{"formula": "Ba2NF", "sg": "R-3m", "case": "P = 4 GPa", "xc": "GGA-PBEsol", "mean atomic volume [Å^3/atom]": 20.9}
{"formula": "CoIrNb", "sg": "P6_3/mmc", "case": "+2.4% strain applied along the [11-20] axis", "xc": "PET-OMat-S (machine-learned potential)", "mean atomic volume [Å^3/atom]": 14.3}